triclinic HfZr2S5Te (space group P1), P1 order with 44% unlike pairs by rev-vdW-DF2 => energy measured from that of the P1 ordering with an unlike-pair fraction of 67% -0.036 meV atom⁻¹
monoclinic CuAgAl2S3Te (space group Pm) by PBEsol+D3 (remark: doubtful: it includes the strain energy of another functional's geometry) => energy measured from that of the P1 ordering with an unlike-pair fraction of 67% 78.10 meV atom⁻¹
Ag2InGaSeTe3 (space group Cm), Cm order with 67% unlike pairs by DFT-r2SCAN => energy measured from that of the P1 ordering with an unlike-pair fraction of 67% 18.03 meV atom⁻¹
CuAgAl2S2Te2 (space group P1), P1 order with 58% unlike pairs by DFT-PBEsol => energy measured from that of the P1 ordering with an unlike-pair fraction of 67% 17.28 meV atom⁻¹
triclinic Ag2CdGeTe3S (space group P1), P1 order with 50% unlike pairs by DFT-PBEsol => energy measured from that of the P1 ordering with an unlike-pair fraction of 67% 6.135 meV atom⁻¹
monoclinic AgCuGa2Te3Se (space group Cm) by DFT-r2SCAN => energy measured from that of the P1 ordering with an unlike-pair fraction of 67% 17.87 meV atom⁻¹
triclinic ordered ZnTe0.4S0.2Se0.4 (space group P1), P1 order with 39% unlike pairs by PET-OMAD-S (machine-learned potential) => energy measured from that of the P1 ordering with an unlike-pair fraction of 67% 0.561 meV atom⁻¹
monoclinic BeCu2SiTeSe3 (space group Cm) by DFT-r2SCAN (remark: doubtful: it includes the strain energy of another functional's geometry) => energy measured from that of the P1 ordering with an unlike-pair fraction of 67% 31.29 meV atom⁻¹
In5As2P2Sb (space group P1), P1 order with 44% unlike pairs by MS1 (remark: doubtful: it includes the strain energy of another functional's geometry) => energy measured from that of the P1 ordering with an unlike-pair fraction of 67% 1.577 meV atom⁻¹
monoclinic MgIn2SeSTe2 (space group Cm) by DFT-HSE06 => energy measured from that of the P1 ordering with an unlike-pair fraction of 67% 11.54 meV atom⁻¹